DFT results

Q: What does r2SCAN give for a neutral S vacancy in La4Si2O7S3 in I41/amd (site 4a at 0 0.75 0.12, S-rich)?
A: The defect formation energy is 4.77 eV.

Q: What does r2SCAN give for a neutral Bi vacancy in Ca4Bi2O9 in P-3c1 (Bi-rich)?
A: The defect formation energy is 7.99 eV.

Task: estimate the r2SCAN result for a neutral Al vacancy defect (Vac_Al) in GaAl3N4 in Pmn2_1, no. 31 (Wyckoff position 2a at (0, 0.83, 0.5), Al-rich limit).
Answer: defect formation energy 9.54 eV

Task: estimate the r2SCAN result for a neutral In vacancy defect (Vac_In) in SrNiIn4 in Cmcm, no. 63 (Wyckoff position 4a at (0, 0, 0), In-rich limit).
Answer: defect formation energy 1.00 eV

Q: What does r²SCAN+rVV10 give for a neutral Mg vacancy defect (Vac_Mg) in B4 magnesium selenide (under magnesium-rich conditions)?
A: The defect formation energy is 5.76 eV.

Task: estimate the r²SCAN+rVV10 result for a neutral S vacancy in Cu2In2Te3S in C2 (S-rich).
Answer: defect formation energy 2.54 eV

Task: estimate the r2SCAN result for a neutral Ba vacancy defect (Vac_Ba) in Ba2CaC6O6N6 in R-3, no. 148 (under barium-rich conditions).
Answer: defect formation energy 10.96 eV

Q: What does r²SCAN+rVV10 give for a neutral vacancy (Vac_C) in rhombohedral graphite (carbon) (under carbon-rich conditions)?
A: The defect formation energy is 8.35 eV.
As measured, C (graphite, P63/mmc) has a vacancy formation energy of 7 eV (for C).

Q: What does r²SCAN+rVV10 give for a neutral N vacancy in C4H20MnN4Te2 in C2/c (site 8f at 0.11 0.24 0.05, N-rich)?
A: The defect formation energy is 1.35 eV.

Q: What does r2SCAN give for a neutral Ni vacancy in Sc3NiSi3 in C2/m (Ni-rich)?
A: The defect formation energy is 2.15 eV.

Task: estimate the r2SCAN result for a neutral Au vacancy defect (Vac_Au) in SrAuIn in Pnma, no. 62 (under gold-rich conditions).
Answer: defect formation energy 1.74 eV

Q: What does r2SCAN give for a neutral O vacancy defect (Vac_O) in Ba2CuO3 in Immm, no. 71 (Wyckoff position 2d at (0.5, 0, 0.5), in the O-rich limit)?
A: The defect formation energy is 2.25 eV.

Task: estimate the r2SCAN result for a neutral Sn vacancy defect (Vac_Sn) in Pt2Sn3 in P6_3/mmc, no. 194 (4f (1/3, 2/3, z) with z = 0.57, Sn-rich chemical potentials).
Answer: defect formation energy 1.15 eV

Task: estimate the r2SCAN result for a neutral Zr vacancy defect (Vac_Zr) in Zr5Ir3 in P6_3/mcm, no. 193 (4d (1/3, 2/3, z) with z = 0, Zr-rich chemical potentials).
Answer: defect formation energy 1.40 eV

Q: What does r2SCAN give for a neutral O vacancy defect (Vac_O) in Pr3WO6(BO3) in P6_3, no. 173 (O-rich chemical potential, lattice site 6c, frac. coords. [0.2, 0.73, 0.66])?
A: The defect formation energy is 5.14 eV.

Q: What does r2SCAN give for a neutral Hf vacancy defect (Vac_Hf) in strontium hafnate (SrHfO3) in Pnma, no. 62 (under hafnium-rich conditions)?
A: The defect formation energy is 16.72 eV.

Q: What does r2SCAN give for a neutral Ge vacancy defect (Vac_Ge) in RbGe3TaO9 in P-6c2, no. 188 (under germanium-rich conditions)?
A: The defect formation energy is 9.30 eV.

Task: estimate the r2SCAN result for a neutral Cr vacancy defect (Vac_Cr) in Y2Cr2C3 in C2/m, no. 12 (under chromium-rich conditions).
Answer: defect formation energy 2.48 eV

Task: estimate the r2SCAN result for a neutral Ta vacancy defect (Vac_Ta) in TaRhGe in Pnma, no. 62 (under tantalum-rich conditions).
Answer: defect formation energy 2.45 eV

Q: What does r2SCAN give for a neutral Cu vacancy defect (Vac_Cu) in Cu5Sn2S7 in C2, no. 5 (Cu-rich chemical potential, lattice site 4c, frac. coords. [0.15, 0.99, 0.43])?
A: The defect formation energy is 0.99 eV.

Q: What does r2SCAN give for a neutral Y vacancy in YAl3N4 in Cm (Y-rich)?
A: The defect formation energy is 6.15 eV.

Task: estimate the r²SCAN+rVV10 result for a neutral Zr vacancy defect (Vac_Zr) in zirconium nitride chloride (ZrNCl) in R-3m, no. 166 (under zirconium-rich conditions).
Answer: defect formation energy 10.76 eV

Q: What does r2SCAN give for a neutral Mg vacancy defect (Va_Mg) in BiMg2VO6 in Cmcm, no. 63 (under magnesium-rich conditions)?
A: The defect formation energy is 9.27 eV.

Task: estimate the r²SCAN+U result for a neutral O vacancy in Ba5V5O14 in C2/m (site 4i at 0.33 0 0.01, O-rich).
Answer: defect formation energy 5.23 eV